Calculated properties

| formula | system | method | shortest bond from adsorbate Ir to surface Ir [Å] | shortest adsorbate-to-substrate C–Ir bond distance [Å] | shortest adsorbate-to-substrate O–Ir bond distance [Å] | longest intra-adsorbate C-C bond length [Å] | longest C–O bond in the adsorbed species [Å] | length of the Ir–O bond in the adsorbed state [Å] |
|---|---|---|---|---|---|---|---|---|
| Ir(acac)(CO)<sub>2</sub> adsorbed on the Ir(211) surface | acac: acetylacetonate | rev-vdW-DF2 | 2.69 | 1.99 | 1.99 | 1.51 | 1.35 | 2.31 |